Se (selenium) [C2/m] was studied in DFT (LDA), where its relative total energy (P3121 phase taken as zero) equals 64.73 meV per atom.

Within DFT-PBE, alpha-cristobalite silica is found to have a relative total energy (P3121 phase taken as zero) of -7.69 meV per atom.

Within GFN1-xTB (tight binding), TiO2 [P6222] is found to have a relative total energy (P3121 phase taken as zero) of 0.00 meV per atom.

BeF2 [Fm-3m] was studied in DFT-PBEsol (remark: doubtful: it includes the strain energy of another functional's geometry), where its relative total energy (P3121 phase taken as zero) equals 836.1 meV per atom.